The F_O–Hᵢ pair in ordered Hf₀.₅Zr₀.₅O₂ (space group Pc) (O site, CN = 1 Hf + 2 Zr, ⟨d⟩ = 2.11 Å, M = 0 μB (q = 0) and 1 μB (q = -1)) was studied in r2SCAN meta-GGA (remark: one charge is never the lowest (negative U); such energies were too low in their lab check), where its vertical photoionization energy for electron emission from charge state -1 equals 1.09 eV.
Within harmonic transition-state theory on r2SCAN+rVV10//rev-vdW-DF2, the conversion of surface-bound CH₃CH₂OH to surface-bound CH₃CHOH and one H adatom on Ru(0001) with acac preadsorbed at an areal density of 2.5 nm⁻² (1.59 nm² cell, acac: acetylacetonate) (remark: the same calculation in rev-vdW-DF2 missed its lab check on clean surfaces' barriers; any barrier to entering the layer is left out) is found to have a log10 of the reactive sticking coefficient at 300 °C, neglecting site blocking by the layer of -2.6.
Within r2SCAN meta-GGA, the La_Al–Oᵢ pair in sapphire (alumina) (charge state 0) is found to have a q_Bader(Al) averaged over 3 atoms 2.6 Å from the defect center of 2.51 e, an O Bader charge (one atom, 2.7 Å from the defect center) of -1.62 e, an Al Bader charge (one atom, 2.9 Å from the defect center) of 2.50 e, an O Bader charge (one atom, 3.0 Å from the defect center) of -1.66 e, an O Bader charge (one atom, 3.2 Å from the defect center) of -1.58 e and an O Bader charge (one atom, 3.4 Å from the defect center) of -1.67 e.
the reaction N2O* → NO* + N* on Ir(111) precovered with 1.9 (EtCp) per nm² (1.61 nm² cell) was studied in RPBE//rev-vdW-DF2 (remark: the layer rearranges into a lower form than its reference), where its transition-state energy relative to the separately adsorbed products equals 1.54 eV.